First-principles data

## TaRu4Ga3 (space group I4/mmm)
DFT-r2SCAN results
root-mean-square Fermi speed ⟨v_F²⟩^(1/2): 5.27 10⁵ m/s
a-axis plasma frequency: 4.98 eV
b-axis plasma energy ħω_p: 4.98 eV
intraband plasma frequency for c-axis polarisation: 4.33 eV

## Ta₄Ru (space group I4/m)
DFT-r2SCAN results
root-mean-square Fermi speed ⟨v_F²⟩^(1/2): 5.50 10⁵ m/s
a-axis plasma frequency: 4.68 eV
b-axis plasma energy ħω_p: 4.68 eV
intraband plasma frequency for c-axis polarisation: 5.94 eV

## Sr₅Rh₂ (space group C2/c)
DFT-r2SCAN results
root-mean-square Fermi speed ⟨v_F²⟩^(1/2): 3.27 10⁵ m/s
a-axis plasma frequency: 1.85 eV
b-axis plasma energy ħω_p: 2.26 eV
intraband plasma frequency for c-axis polarisation: 1.98 eV

## Li₅ZnTl (space group R3m)
DFT-r2SCAN results
root-mean-square Fermi speed ⟨v_F²⟩^(1/2): 8.11 10⁵ m/s
a-axis plasma frequency: 5.92 eV
b-axis plasma energy ħω_p: 5.92 eV
intraband plasma frequency for c-axis polarisation: 6.24 eV